Q: What does r2SCAN give for the calcium zirconium phosphide CaZrP (P4/nmm, No. 129)?
A: The E_f is -1.08 eV atom⁻¹.

Task: estimate the MACE-MPA-0 (machine-learned potential) result for IrCuAl2 (Fm-3m).
Answer: atomic volume 13.4 Å³/atom

Q: What does PET-OMat-S (machine-learned potential) give for PtS (P42/mmc) (at 6 GPa)?
A: The average lattice thermal conductivity at 300 K is 60.24 W/m·K, the phonon thermal conductivity κ_ph in the plane normal to c at 300 K is 59.19 W/m·K, the lattice thermal conductivity parallel to c (300 K) is 62.34 W/m·K and the mean phonon thermal conductivity κ_ph at 300 K, excluding phonon-isotope scattering is 62.90 W/m·K.

Task: estimate the MACE-MPA-0 (machine-learned potential) result for the barium manganese lead germanide Ba2Mn4Pb3Ge (Amm2, No. 38) (remark: not the ground state).
Answer: E_f -0.03 eV atom⁻¹